HISS predicts that an AgPdSr2(010) slab (P2_1/m, monoclinic) (slab thickness = 6.9 Å) has a mean density of states in a window of roughly ±0.2 eV centred on E_F of 0.579 states/eV per atom.
rVV10 gives an isolated sheet of MnS2 (R-3m, rhombohedral) (2 monolayers) a mean density of states in a window of roughly ±0.2 eV centred on E_F of 0.274 states/eV per atom, a spin polarization near E_F of -28.09 %, a largest single-site spin moment (m_max) of 2.853 μ_B, a MAE (positive for easy axis) of -0.011 meV/atom, a MAE per unit area of the film (positive for easy axis) of -0.104 mJ/m² and an orbital contribution to the magnetic moment of the most magnetic element of 0.001 μ_B.
r2SCAN predicts that a Co6Si6Ti(10-11) slab (P6/mmm, hexagonal) (slab thickness = 3.6 Å) has a mean density of states in a window of roughly ±0.2 eV centred on E_F of 0.570 states/eV per atom, a spin polarization near E_F of -14.58 % and a largest single-site spin moment (m_max) of 1.694 μ_B.
HSE06 gives an Ag3Al(100) slab (C2/m, monoclinic) (slab thickness = 10.0 Å) a mean density of states in a window of roughly ±0.2 eV centred on E_F of 0.240 states/eV per atom.
r²SCAN+rVV10 gives a CrPt3(0001) slab (P6_3/mmc, hexagonal) (slab thickness = 4.5 Å) a mean density of states in a window of roughly ±0.2 eV centred on E_F of 1.519 states/eV per atom, a spin polarization near E_F of 36.17 % and a largest single-site spin moment (m_max) of 3.518 μ_B.
r2SCAN predicts that the (001) surface of Ti2MoC3 (Pnma) (4.6 Å film) (remark: doubtful) has a mean density of states in a window of roughly ±0.2 eV centred on E_F of 0.499 states/eV per atom.
r2SCAN predicts that a Ge2Si2Ti5W(100) slab (Cmmm, orthorhombic) (slab thickness = 7.1 Å) has a mean density of states in a window of roughly ±0.2 eV centred on E_F of 0.864 states/eV per atom.
r²SCAN+SOC gives the (001) surface of Nb10Mo (C2/m) (12.3 Å film) a mean density of states in a window of roughly ±0.2 eV centred on E_F of 1.164 states/eV per atom.
BLYP gives PdAu2Zn6 (C2/m) a mean density of states in a window of roughly ±0.2 eV centred on E_F of 0.208 states/eV per atom.
r2SCAN predicts that the (001) surface of HfCoSi2 (Cmcm) (13.6 Å film) has a mean density of states in a window of roughly ±0.2 eV centred on E_F of 0.456 states/eV per atom.
PBEsol gives BaIr2Sn2 (I4/mmm, tetragonal) a mean density of states in a window of roughly ±0.2 eV centred on E_F of 0.358 states/eV per atom.
r²SCAN+SOC gives a Pd4Te(110) slab (P-42_1c, tetragonal) (slab thickness = 3.8 Å) a mean density of states in a window of roughly ±0.2 eV centred on E_F of 0.958 states/eV per atom.
PBEsol predicts that a Nb2Ta2Ti(100) slab (C2/m, monoclinic) (slab thickness = 6.7 Å) has a mean density of states in a window of roughly ±0.2 eV centred on E_F of 1.333 states/eV per atom.
optB88-vdW predicts that a SrTl3(111) slab (Pm-3m, cubic) (slab thickness = 8.4 Å) has a mean density of states in a window of roughly ±0.2 eV centred on E_F of 0.812 states/eV per atom.
PBEsol gives MoSb2Y6 (P-62m, hexagonal) a mean density of states in a window of roughly ±0.2 eV centred on E_F of 0.785 states/eV per atom.
r2SCAN gives Mn3TaTi2 (P4/mmm, tetragonal) a mean density of states in a window of roughly ±0.2 eV centred on E_F of 0.915 states/eV per atom.